Computed values

MoF6 on the 0.25 ML hcp-O (2×2) precovered Ru(0001) surface, undissociated, 0.99 molecules/nm² | r²SCAN+rVV10 (remark: partly dissociated, with a bond stretched by over 18%) | Bader net charge on the adsorbed molecule or its fragments -0.90 e | adsorbate-induced work-function shift, Δφ 1.18 eV
zinc blende GeSi, ruthenium-for-germanium substitution | hybrid DFT (HSE06) | zero-phonon transition energy for hole capture by the q = -1 defect 0.91 eV
thermal ALD of MoSi2 on Si-terminated tetragonal MoSi2(112) from MoH2Cp2, then SiCl4, then H2, doses: 10 Pa for 2 s then 100 Pa for 10 s then 100 Pa for 10 s, with 5 s purges | a mean-field microkinetic model on optB88-vdW//rev-vdW-DF2 (worse than guessing on published processes) (remark: this model missed its lab check; growth from the precursor alone may be false; the model has no sink for the precursor's carbon, so any that stays limits growth; no growth of MoSi2, with solid SiC favoured; that may be false, as this functional puts deposition too far uphill) | net Mo gain per ALD cycle at a substrate temperature of 200 °C 0.00 atoms/nm² | net Si gain per ALD cycle at a substrate temperature of 200 °C 0.00 atoms/nm² | net Mo gain per ALD cycle at a substrate temperature of 300 °C 0.00 atoms/nm² | net Si gain per ALD cycle at a substrate temperature of 300 °C 0.00 atoms/nm² | net Mo gain per ALD cycle at a substrate temperature of 400 °C 0.00 atoms/nm² | net Si gain per ALD cycle at a substrate temperature of 400 °C 0.00 atoms/nm²
polar orthorhombic (Pca21) Hf0.5Zr0.5O2 with Ti on 6.25% of the cation sites, (111) film at -3% biaxial strain, one quasi-random Hf15Zr15Ti2O64 cell, single domain, axis 1 the long one and 3 along the polarization as counted from fluorite | r²SCAN+rVV10 | clamped-ion piezoelectric constant e33 0.66 C/m² | e33 (internal-strain contribution) -3.02 C/m² | clamped-ion elastic stiffness constant c33 471 GPa
the gas-phase dissociation SiH2(OH) → SiH2 + OH | CCSD(T)//ωB97X-D3(BJ) (remark: not checked against measurements) | BDE(0 K) 4.22 eV
C in Fd-3m, interstitial Si | hybrid DFT (HSE06) | distance between Si and its nearest neighbor C in the +1 charge state 1.70 Å | distance between Si and its nearest neighbor C in the 0 charge state 1.70 Å | distance between Si and its nearest neighbor C in the -1 charge state 1.64 Å | distance between Si and its nearest neighbor C in the -2 charge state 1.59 Å
Sb adatom on free-standing 1L 1H-TaS2 with one top-face S atom exchanged for O, at the first-order saddle point of the penetration path | rev-vdW-DF2 | height relative to the layer mid-plane (negative below) -0.99 Å | atoms-in-molecules (AIM) charge on Sb 0.58 e | m_Hirshfeld(Sb) 0.00 Bohr magnetons | net magnetic moment (spin) 0 Bohr magnetons | shortest Sb–S interatomic distance 2.39 Å | shortest Sb–Ta interatomic distance 2.67 Å
atomic Cl adsorbed on Si-terminated C54-TiSi2(111) precovered with 7.3 Cl per nm², supercell area of 1.36 nm² | r²SCAN+rVV10//rev-vdW-DF2 (remark: the same calculation in rev-vdW-DF2 missed its lab check on clean surfaces; the surface itself rearranges; an adsorbed state may be short-lived; the layer has a lower arrangement that the search missed; may include a further rebuilding of the surface) | adsorption energy E_ads (negative = bound) -3.28 eV | ΔΔE_ads vs. clean surface (positive = weaker binding) 0.03 eV
an O vacancy holding one H in amorphous In-Ga-Zn oxide (In:Ga:Zn = 10:1:1), charge +1, with H bonded to In at 1.90 Å, In at 2.25 Å, and 2.71 Å from the nearest O | DFT (r2SCAN) (remark: a learned potential made the glass; this method's wavenumbers just missed their lab check) | highest harmonic wavenumber of H 1221 1/cm | net atomic charge of H from Bader analysis -0.47 e
initially bare AlN(10-10) surface at HCl coverage of 3.2 nm⁻², 0.93 nm² supercell | HSE06//r²SCAN+rVV10 | vacuum-level shift ΔE_vac from the unmodified surface, with the slab-interior potential as reference 1.47 eV
In-Ga-Zn oxide (amorphous, 2:1:1 metal atomic ratio), O atom (bonded to 3 In at 2.03 to 2.16 Å), defect-free quenched configuration #4 | LAK on r²SCAN geometries (remark: such values missed their lab check; a learned potential made the glass) | NQCC C_Q for ¹⁷O 4.98 MHz
the reaction SiH2OC(CH3)(CHC(CH3)(O))* → SiHOC(CH3)(CHC(CH3)(O))* + H* on Ir(211) | harmonic transition-state theory on optB88-vdW//rev-vdW-DF2 (remark: the same calculation in rev-vdW-DF2 missed its lab check on barriers; the saddle is mainly another motion than the bond's breaking) | log10 of the reverse reaction rate per site in s⁻¹ at unit coverages and 300 °C 0.4
reaction Mo(N(CH3)2)2(NH2)* → Mo(N(CH3)2)(NH2)* + N(CH3)2* on Mo/N-terminated β-Mo2N(001) | harmonic transition-state theory on RPBE//rev-vdW-DF2 | 200 °C forward rate constant, log10(k/s⁻¹) -1.3 | 300 °C forward rate constant, log10(k/s⁻¹) 0.9 | 400 °C forward rate constant, log10(k/s⁻¹) 2.4 | log10 of the reverse reaction rate per site in s⁻¹ at unit coverages and 300 °C 3.9
slab model of the orthorhombic Pca21 ZrO2 (101) surface (free-standing, 8 cation layers), polar axis [001], NH3-covered surfaces (3 NH3/37 Å² each) | one-shot HSE06 on r²SCAN+rVV10 orbitals and geometries (remark: this method missed its lab check; it may have no barrier to the lower form; sensitive to the arrangement of H; only metastable; the k-mesh can miss a band edge) | ionisation energy from the bulk band edge (polarisation's positive face) 4.94 eV | bulk-referenced ionization potential of the negatively polarized surface 6.80 eV
gaseous SnF(OH)2, name: fluorodihydroxotin | binary-encounter-Bethe (BEB) theory on Hartree-Fock orbitals with an ωB97M-V threshold (remark: not checked against measurements) | total electron-impact ionization cross section Q_ion(70 eV) 7.27 Å² | total electron-impact ionization cross section Q_ion(100 eV) 7.45 Å² | total electron-impact ionization cross section Q_ion(200 eV) 6.39 Å² | total electron-impact ionization cross section Q_ion(500 eV) 4.00 Å² | total electron-impact ionization cross section Q_ion(1000 eV) 2.49 Å²
gas-phase reaction RhCp(cod) + NH3 → Rh(NH2)(cod) + CpH, cod: 1,5-cyclooctadiene | r²SCAN-D4//PBE0-D3(BJ) (remark: not checked against measurements; the saddle lies below the separated products; the barrier from the reactants' complex may be much higher) | ΔH‡ (298 K), one step, relative to separated reactants 129.7 kJ mol⁻¹
gaseous Fe(C2H4)(CO)3⁺, quartet, cation of: tricarbonyl(ethylene)iron | ωB97X-D3(BJ) (remark: a ground state's spin is unsure) | minimum Hirshfeld spin population of an individual coordinated CO 0.05 | maximum net Hirshfeld spin population (α − β) on one metal-bound CO 0.07
In-Ga-Zn oxide (amorphous, 1:1:2 metal atomic ratio), O atom (of a hydroxyl; neighbours Ga at 1.87 Å (which has 4 O), Zn at 1.93 Å (4 O); H at 1.012 Å; 1.01 Å from the defect) at interstitial H (charge +1; as a hydroxyl; nearest metals Zn at 2.3 Å, Ga at 2.4 Å, Ga at 2.7 Å, Zn at 2.9 Å and Zn at 3.1 Å) | LAK ΔSCF on r²SCAN geometries (remark: a learned potential made the glass; includes a lasting rearrangement of the glass; without the cell's charged background, about 0.2 eV higher per unit of positive charge) | O 1s core-level shift (CLS) from the mean O binding energy in the pristine film 1.58 eV
gaseous SiH2(OtBu), name: (tert-butoxo)dihydridosilicon | ωB97X-D3(BJ) | Si–H distance (center to ligand) 1.490 Å | Si–O distance 1.643 Å | bond angle ∠(H–Si–H) 110 ° | smallest hydrogen–silicon–oxygen angle 106 ° | max. bond angle H-Si-O 112 °
zinc blende ZnSe, interstitial nickel | DFT (r2SCAN) (remark: a lower state may be missing) | number of unpaired electrons (q = +2) 2 | number of unpaired electrons (q = +1) 1 | number of unpaired electrons (q = 0) 0.0 | m_loc(Ni), q = +2, PAW-sphere projection 1.30 Bohr magnetons | m_loc(Ni), q = +1, PAW-sphere projection 0.78 Bohr magnetons
bare W(110) slab, reaction [C5H4N]* + MoO2Cl2 → Cl* + [C5H4N]MoO2Cl* at a full inhibitor layer of pyridine (bound by pyridine → C5H4N* + ½ H2; 4.7 per nm²), less one molecule per cell,, cell footprint 1.48 nm², gas pressure set to 10 Pa | transition-state theory on r²SCAN+rVV10 (remark: not checked against measurements; from a constrained structure, not a true saddle; the product can fall back, so it assumes a further step that takes 1 s; with estimated vibrations) | log10 of the net turnover frequency in s⁻¹ at 250 °C, neglecting competing reactions -0.3 | log10 of the net turnover frequency in s⁻¹ at 400 °C, neglecting competing reactions -0.3 | log10 of the net turnover frequency in s⁻¹ at 550 °C, neglecting competing reactions -0.2
interstitial H near the a-HfO2/a-In3GaZn2O8 interface, depth of 3.0 Å in amorphous In3GaZn2O8 from interface 1, 1 O neighbor(s) in charge state +1, 1 Hf and 1 Zn neighbor(s) in charge state -1 | hybrid DFT (HSE06) (remark: one site in one model; its depth differs with its charge) | total spin moment in charge state -1 0.00 Bohr magnetons | nearest-neighbor distance of the H atom, to Zn, charge state -1 1.658 Å | net atomic charge on the H atom from IAO population analysis, charge state -1 -0.47 e
CHCHC(ads) → CHC(ads) + CH(ads) on NiSi2(111) with Si termination | RPBE//rev-vdW-DF2 (remark: a much lower path may exist) | activation energy from the adsorbed reactant 2.71 eV
layered hexagonal Al0.67Sc0.33N (layers constrained to be planar) co-doped with 2.08% Mg on the cation sublattice and 2.08% O on the anion sublattice, fully relaxed Al31Sc16MgN47O supercell, one special quasi-random structure | HSE06 on r²SCAN+rVV10 geometries (remark: not checked against measurements) | energy referenced to the wurtzite polymorph 70.0 meV per formula unit
HCl on an otherwise clean Re(0001) surface, undissociated, 0.95 molecules/nm² | r²SCAN+rVV10 (remark: at best metastable, as a reacted form is lower in r2SCAN+rVV10) | shortest Cl-Re bond length between adsorbate and surface 2.70 Å | largest Cl-H bond length change upon adsorption 0.014 Å
α-cristobalite SiO2(101) with 4.9 single silanols per nm², N atom (in a molecule with no bond to the surface; bonded to 3 C; accepting an H bond from O) of intact adsorbed NEt3, coverage 0.61 per nm² | r²SCAN on r²SCAN+rVV10 geometries | ground-state QTAIM charge of N -1.10 e | Bader charge of N with the core hole (hole charge included) -1.13 e | change in adsorbate Bader electron population from the ground state to the core-hole state (overestimates electron transfer) 0.12
β-Si3N4(0001) with NH2 at 6.0 × 10¹⁴ cm⁻² and NH at 6.0 × 10¹⁴ cm⁻², reaction N-SiH3* + NH2 → N-SiH2* + NH3 (hydrogen abstraction by a radical; following N-H* + SiH3(NiPr2) → N-SiH3* + HNiPr2; the grafted Si is bonded to one NH of the surface), cell area 1.50 nm² | r²SCAN+rVV10 | TS bond length of the new N-H bond 1.78 Å | TS bond length of the scissile Si-H bond 1.54 Å
a-TiO2 (4.1 OH/nm²), reaction O-H* + Ru(EtCp)2 → O-Ru(EtCp)* + EtCpH (Ru(EtCp)2 = bis(ethylcyclopentadienyl)ruthenium) at a full inhibitor layer of 3-hexyne (bound by hexyne + H* → C6H11*; 2.7 per nm²), surface cell area 1.46 nm² | optB88-vdW//r²SCAN+rVV10 (remark: not checked against measurements; an unconfirmed saddle; one patch of a glass that a learned potential made) | ΔETS (vs. separated reactants) 2.26 eV | activation energy Ea referenced to the adsorbed state 3.18 eV | shift of the transition-state energy by the inhibitor, inhibited less uninhibited surface, each at its best site 2.24 eV
a-InGaZnO4 obtained at a quenching rate of 270 K ps⁻¹, O atom (bonded to 3 In and 1 Zn; 2.99 Å from the defect) at an O vacancy holding one H (charge -1; as H on metal; the missing O was bonded to 2 In, 1 Ga and 1 Zn; nearest metals Ga at 1.8 Å, Zn at 1.9 Å, In at 2.3 Å, In at 3.5 Å and In at 3.6 Å) | HSE06 on r²SCAN geometries (remark: such values missed their lab check; a learned potential made the glass; metals trap two of the electrons, and in HSE06 such forms are almost never as stable as charge +1; includes a lasting rearrangement of the glass) | NQCC C_Q for ¹⁷O 3.83 MHz
breaking of the germanium-germanium bond in GeF3-GeH3 (a molecular model of germanium) by liquid water, associative pathway in pure water, 3 extra explicit H2O | ωB97M-V/SMD//B3LYP-D4 (remark: this method missed its lab check; in ωB97M-V/SMD it lies below a neighboring minimum, so is no barrier from that side) | Gibbs free energy of TS2 (Ge–O bond formation) relative to the separated reactants at 25 °C 25.8 kJ mol⁻¹
gaseous TiF3Cl, name: chlorotrifluorotitanium | binary-encounter-Bethe (BEB) theory on Hartree-Fock orbitals with an ωB97M-V threshold (remark: not checked against measurements; Hartree-Fock's electronic state may differ from DFT's) | total electron-impact ionization cross section Q_ion(200 eV) 7.24 Å² | total electron-impact ionization cross section Q_ion(500 eV) 4.67 Å² | total electron-impact ionization cross section Q_ion(1000 eV) 2.95 Å²
monoclinic HfO2, interstitial tantalum, net magnetization 0 μB (q = +5), 1 μB (q = +4) | DD-r²SCAN (remark: the same atoms are lower as another defect; an unsure charge correction; such values missed their lab check) | vertical emission energy for radiative electron capture at charge state +5 3.00 eV | vertical electron photoionization energy of the defect in charge state +4 4.96 eV